DFT results

Calculations on the (130) face of Co5Si (Pmmn) with DFT-r2SCAN yield a surface energy of 2.00 J/m2.

Calculations on the (10-10) face of CoZn3 (P63/mmc) with r2SCAN+rVV10 yield a surface energy of 1.35 J/m2.

With DFT-r2SCAN, we obtain for the (102) face of cadmium germanium nitride (CdGeN2) (I-42d) a surface energy of 1.72 J/m2.

Calculations on the (311) face of Mg2PtGa (Fm-3m) with DFT-r2SCAN yield a surface energy of 0.56 J/m2.